Computed values

Q: What does r2SCAN+rVV10 give for LiGaSe2 (space group P212121)?
A: The total magnetic moment per atom is 0.00 μB/atom.

Task: estimate the r²SCAN result for a neutral vacancy on the O sublattice in cubic perovskite MnO₃Sr (O-rich).
Answer: formation energy E_f 2.45 eV

Q: What does a learned potential, on slabs that it relaxed and DFT didn't give for Al₂AuZr₆ (space group P-62m, hexagonal) (face: (0 0 1))?
A: The ⟨γ⟩_Wulff (MLIP-relaxed slabs, not DFT-relaxed) is 1.96 J m⁻², the relative area of the predominant {hkl} family on the equilibrium crystal shape (ECS), from MLIP-optimized slabs without DFT reoptimization is 34 %, the flatness of the Wulff construction from slabs optimized with a machine-learned interatomic potential and not with DFT is 1.05, the Wulff shape elongation (MLIP-relaxed slabs, no DFT relaxation) is 1, the Wulff particle sphericity Ψ (surface slabs relaxed by a machine-learning force field, not DFT) is 0.97 and the relative area of the {001} form in the equilibrium morphology (slabs optimised with a machine-learning force field, not by DFT) is 4 %.

Task: estimate the r²SCAN result for BNbW (131) (space group Fmmm, orthorhombic).
Answer: surface energy γ 3.26 J m⁻²

Q: What does r²SCAN give for Al₆MgO₁₂Zn₂ (space group P-3m1, trigonal)?
A: The E_form is -3.02 eV/atom.

Q: What does r²SCAN give for O₅RbSc₃ (space group Cmcm, orthorhombic)?
A: The crystallographic density D_x is 3.73 g/cc and the energy of cohesion is 6.42 eV/atom.

Task: estimate the r²SCAN result for a neutral vacancy on the N sublattice in MnN₂Ti (space group R-3m, rhombohedral) (N-rich).
Answer: formation energy E_f 0.64 eV

Task: estimate the r²SCAN result for In2Cr3O12 (space group R-3).
Answer: crystallographic density D_x 3.38 g/cc, E_hull (compound itself excluded from the hull) -61 meV atom⁻¹ and energy of cohesion 4.69 eV/atom

Q: What does r2SCAN+rVV10 give for Rb6NaLiSi8 (space group P213) (no spin)?
A: The E_form is -0.14 eV/atom.

Q: What does r2SCAN+rVV10 give for B₃In₂O₉Tl (space group C2/c, monoclinic)?
A: The E_form is -2.14 eV/atom.

Task: estimate the HSE result for HfO₁₂V₄ (space group R-3, rhombohedral).
Answer: atomic volume 16.3 Å³/atom

Task: estimate the r2SCAN+U result for Fe₉O₁₀ (001) (space group P-1, triclinic).
Answer: ionisation energy 4.58 eV

Q: What does r2SCAN+rVV10 give for AlCsI₄ (space group Pnma, orthorhombic)?
A: The atomic volume is 46.3 Å³/atom.

Q: What does G₀W₀@r2SCAN give for BaBON (space group R3c)?
A: The theoretical E_g^G₀W₀ is 4.81 eV.

Q: What does r2SCAN+rVV10 give for Li2Mg5In2O9 (space group C2/m)?
A: The E_form is -2.55 eV/atom.

Q: What does HSE give for Bi3Cu(PO4)3Cl (space group P21/m)?
A: The theoretical band gap E_g is 4.43 eV.